Computed values

Compound; Symmetry; Method; Result
C₈H₁₀F₃N₃O₃; P1̄; r²SCAN with spin–orbit coupling; "magnitude of the valence-band spin splitting 0.00 meV; spin-splitting parameter α of the valence band 0.00 eV Å; conduction-band spin splitting 0.00 meV; k-linear conduction-band spin-splitting coefficient 0.00 eV Å"
La3Ga5GeO14; P321; r²SCAN with spin–orbit coupling; "magnitude of the valence-band spin splitting 7 meV; spin-splitting parameter α of the valence band 0.07 eV Å; conduction-band spin splitting 0.00 meV"
Na₅P₃Si; P2₁/c; r²SCAN with spin–orbit coupling; "magnitude of the valence-band spin splitting 0.00 meV; spin-splitting parameter α of the valence band 0.00 eV Å; conduction-band spin splitting 0.00 meV; k-linear conduction-band spin-splitting coefficient 0.00 eV Å"
MoO₆Y₂; I4₁/acd; r²SCAN with spin–orbit coupling; "magnitude of the valence-band spin splitting 0.00 meV; spin-splitting parameter α of the valence band 0.00 eV Å; conduction-band spin splitting 0.00 meV; k-linear conduction-band spin-splitting coefficient 0.00 eV Å"
Tl6UO6; R-3; r²SCAN with spin–orbit coupling; "magnitude of the valence-band spin splitting 0.00 meV; spin-splitting parameter α of the valence band 0.00 eV Å; conduction-band spin splitting 0.00 meV; k-linear conduction-band spin-splitting coefficient 0.00 eV Å"
C₁₂H₁₁BrN₂O₂S; P1̄; r²SCAN with spin–orbit coupling; "magnitude of the valence-band spin splitting 0.00 meV; spin-splitting parameter α of the valence band 0.00 eV Å; conduction-band spin splitting 0.00 meV; k-linear conduction-band spin-splitting coefficient 0.00 eV Å"
BiKTe₂; R3̄m; r²SCAN with spin–orbit coupling; "magnitude of the valence-band spin splitting 0.00 meV; spin-splitting parameter α of the valence band 0.00 eV Å; conduction-band spin splitting 0.00 meV; k-linear conduction-band spin-splitting coefficient 0.00 eV Å"
BaBrPSr; R3m; r²SCAN with spin–orbit coupling; "magnitude of the valence-band spin splitting 0.00 meV; conduction-band spin splitting 0.00 meV"
K₂PaS₄Tl; P2/m; r²SCAN with spin–orbit coupling; "magnitude of the valence-band spin splitting 0.00 meV; spin-splitting parameter α of the valence band 0.00 eV Å; conduction-band spin splitting 0.00 meV; k-linear conduction-band spin-splitting coefficient 0.00 eV Å"
KNb3O6(SeO3)2; Pbcm; r²SCAN with spin–orbit coupling; "magnitude of the valence-band spin splitting 0.00 meV; spin-splitting parameter α of the valence band 0.00 eV Å; conduction-band spin splitting 0.00 meV; k-linear conduction-band spin-splitting coefficient 0.00 eV Å"
Rb3Sr2BiO6; C2/m; r²SCAN with spin–orbit coupling; "magnitude of the valence-band spin splitting 0.00 meV; spin-splitting parameter α of the valence band 0.00 eV Å; conduction-band spin splitting 0.00 meV; k-linear conduction-band spin-splitting coefficient 0.00 eV Å"
NaMg2V3O10; P-1; r²SCAN with spin–orbit coupling; "magnitude of the valence-band spin splitting 0.00 meV; spin-splitting parameter α of the valence band 0.00 eV Å; conduction-band spin splitting 0.00 meV; k-linear conduction-band spin-splitting coefficient 0.00 eV Å"
GaOCl (gallium oxychloride); Pmmn; r²SCAN with spin–orbit coupling; "magnitude of the valence-band spin splitting 0.00 meV; spin-splitting parameter α of the valence band 0.00 eV Å; conduction-band spin splitting 0.00 meV; k-linear conduction-band spin-splitting coefficient 0.00 eV Å"
Li6Hf2O7; C2/c; r²SCAN with spin–orbit coupling; "magnitude of the valence-band spin splitting 0.00 meV; spin-splitting parameter α of the valence band 0.00 eV Å; conduction-band spin splitting 0.00 meV; k-linear conduction-band spin-splitting coefficient 0.00 eV Å"
GaO₈Se₂Tl; C2/m; r²SCAN with spin–orbit coupling; "magnitude of the valence-band spin splitting 0.00 meV; spin-splitting parameter α of the valence band 0.00 eV Å; conduction-band spin splitting 0.00 meV; k-linear conduction-band spin-splitting coefficient 0.00 eV Å"
Bi₂Hf₂IrRh; Pm; r²SCAN with spin–orbit coupling; "magnitude of the valence-band spin splitting 14 meV; conduction-band spin splitting 0.00 meV; k-linear conduction-band spin-splitting coefficient 0.13 eV Å"
C₂H₃InO₅; I4̄2d; r²SCAN with spin–orbit coupling; "magnitude of the valence-band spin splitting 0.00 meV; conduction-band spin splitting 0.00 meV"
B₂Li₂Na₂O₅; Cmcm; r²SCAN with spin–orbit coupling; "magnitude of the valence-band spin splitting 0.00 meV; spin-splitting parameter α of the valence band 0.00 eV Å; conduction-band spin splitting 0.00 meV; k-linear conduction-band spin-splitting coefficient 0.00 eV Å"
C₃H₇Br₂NO₂Pb; P2₁/c; r²SCAN with spin–orbit coupling; "magnitude of the valence-band spin splitting 0.00 meV; spin-splitting parameter α of the valence band 0.00 eV Å; conduction-band spin splitting 0.00 meV; k-linear conduction-band spin-splitting coefficient 0.00 eV Å"
AlCaGaS₄; Cmcm; r²SCAN with spin–orbit coupling; "magnitude of the valence-band spin splitting 0.00 meV; spin-splitting parameter α of the valence band 0.00 eV Å; conduction-band spin splitting 0.00 meV; k-linear conduction-band spin-splitting coefficient 0.00 eV Å"
ClIPb₂S; P3m1; r²SCAN with spin–orbit coupling; "magnitude of the valence-band spin splitting 28 meV; conduction-band spin splitting 66 meV; k-linear conduction-band spin-splitting coefficient 0.82 eV Å"
Nb3Se5Cl7; P21/m; r²SCAN with spin–orbit coupling; "magnitude of the valence-band spin splitting 0.00 meV; spin-splitting parameter α of the valence band 0.00 eV Å; conduction-band spin splitting 0.00 meV; k-linear conduction-band spin-splitting coefficient 0.00 eV Å"
CdKNaTe₂; I4̄m2; r²SCAN with spin–orbit coupling; "magnitude of the valence-band spin splitting 18 meV; spin-splitting parameter α of the valence band 0.16 eV Å; conduction-band spin splitting 0.00 meV; k-linear conduction-band spin-splitting coefficient 0.23 eV Å"
CsB₃H₈ (cesium octahydrotriborate); Cmcm; r²SCAN with spin–orbit coupling; "magnitude of the valence-band spin splitting 0.00 meV; spin-splitting parameter α of the valence band 0.00 eV Å; conduction-band spin splitting 0.00 meV; k-linear conduction-band spin-splitting coefficient 0.00 eV Å"
Ba₂As₂O₇ (barium pyroarsenate); P1̄; r²SCAN with spin–orbit coupling; "magnitude of the valence-band spin splitting 0.00 meV; spin-splitting parameter α of the valence band 0.00 eV Å; conduction-band spin splitting 0.00 meV; k-linear conduction-band spin-splitting coefficient 0.00 eV Å"
SrSeO4; Cmcm; r²SCAN with spin–orbit coupling; "magnitude of the valence-band spin splitting 0.00 meV; spin-splitting parameter α of the valence band 0.00 eV Å; conduction-band spin splitting 0.00 meV; k-linear conduction-band spin-splitting coefficient 0.00 eV Å"
Cl₆GaScTl₂; R3̄; r²SCAN with spin–orbit coupling; "magnitude of the valence-band spin splitting 0.00 meV; spin-splitting parameter α of the valence band 0.00 eV Å; conduction-band spin splitting 0.00 meV; k-linear conduction-band spin-splitting coefficient 0.00 eV Å"
Rb3Tl3PtO8; R-3m; r²SCAN with spin–orbit coupling; "magnitude of the valence-band spin splitting 0.00 meV; spin-splitting parameter α of the valence band 0.00 eV Å; conduction-band spin splitting 0.00 meV; k-linear conduction-band spin-splitting coefficient 0.00 eV Å"
Mg₂SiTe₄; Pnma; r²SCAN with spin–orbit coupling; "magnitude of the valence-band spin splitting 0.00 meV; spin-splitting parameter α of the valence band 0.00 eV Å; conduction-band spin splitting 0.00 meV; k-linear conduction-band spin-splitting coefficient 0.00 eV Å"
Tl2HfBr2Cl4; C2/m; r²SCAN with spin–orbit coupling; "magnitude of the valence-band spin splitting 0.00 meV; spin-splitting parameter α of the valence band 0.00 eV Å; split-off gap in the conduction band 0.16 eV; conduction-band spin splitting 0.00 meV; k-linear conduction-band spin-splitting coefficient 0.00 eV Å"
H₄Na₂O₆Po; C2/c; r²SCAN with spin–orbit coupling; "magnitude of the valence-band spin splitting 0.00 meV; spin-splitting parameter α of the valence band 0.00 eV Å; conduction-band spin splitting 0.00 meV; k-linear conduction-band spin-splitting coefficient 0.00 eV Å"
Ba2PN3; Cmce; r²SCAN with spin–orbit coupling; "magnitude of the valence-band spin splitting 0.00 meV; spin-splitting parameter α of the valence band 0.00 eV Å; conduction-band spin splitting 0.00 meV; k-linear conduction-band spin-splitting coefficient 0.00 eV Å"